CuInO$_3$ [R3m] / r²SCAN / quadrupole coupling size (In): 181 MHz / highest NQR line (In): 30.1 MHz